DFT results

crystal	space group	system	theory	remark	result
CrGa$_{3}$Al$_{2}$	R$\bar{3}$c, #167	-	PBE	-	largest local spin magnetic moment μ$_{spin}$ 0.000 μB
HfZr$_{2}$N$_{3}$	P$\bar{6}$m2, #187	-	PET-OMat-S (machine-learned potential)	-	formation energy from the elements -1.8 eV per atom
Pb$_{2}$TiSnO$_{6}$	I4mm, #107	-1% biaxial strain in the (001) plane	MACE-MPA-0 (machine-learned potential)	doubtful: it relaxed to a cell whose proportions differ from the given one's by over 8%	E$_{strain}$ -4.140 meV/atom; ⟨σ$_{∥}$⟩ (tension positive) 4.686 GPa
Al$_{3}$P$_{2}$As	I$\bar{4}$m2, #119	-	PBEsol	-	formation energy from the elements -0.5 eV per atom
CoAl$_{2}$	Cmcm, #63	-	MACE-MPA-0 (machine-learned potential)	doubtful: it relaxed to a cell whose proportions differ from the given one's by over 8%	Hill-averaged shear modulus G$_{H}$ 33.52 GPa; E$_{VRH}$ 93.43 GPa; isotropic Poisson ratio (VRH) 0.394; speed of sound (longitudinal, polycrystalline) 6.234 km/s; v$_{t}$ (polycrystal) 2.612 km/s; Debye temperature Θ$_{D}$ from the average sound velocity 376.8 K
ferroelectric LiNbO$_{3}$	R3c, #161	+2.4% uniaxial strain along [11-20], other dimensions held	PBE	-	average nearest-neighbor distance ⟨d$_{NN}$⟩ 1.929 Å; shortest center-to-vertex distance in the Nb coordination polyhedron 1.876 Å; distance from Nb to its farthest first-shell neighbor 1.899 Å
NaTaN$_{2}$	R$\bar{3}$m, #166	+3% biaxial strain in the (0001) plane	PBEsol	without LO-TO splitting	highest optical phonon frequency at Γ 631 cm-1
FePdNiPt	P4/mmm	-1.2% biaxial strain in the (001) plane	PBEsol	-	total magnetic moment per atom 1.1 Bohr magnetons per atom